Simulation summary

## Sr3CaRh6Mg2 (R3m)
PBEsol results
enthalpy of formation: -0.26 eV atom⁻¹

## orthorhombic Pd2B (Pnnm), -3.6% biaxial strain parallel to (100)
optB88-vdW results
calculated band gap: 0.00 eV

## scheelite zirconium orthogermanate, at 15 gigapascals
PBEsol results
c33: 430.0 GPa
c44: 88.63 GPa
Hill-averaged Poisson ratio: 0.343
longitudinal wave velocity of the polycrystalline aggregate: 8.103 km/s
polycrystalline transverse sound velocity: 3.963 km/s
θD from elastic constants: 619.2 K

## tetragonal CuIn3P2Se2 (P-4m2)
MACE-MPA-0 (machine-learned potential) results
volume per atom: 26.0 Å3/atom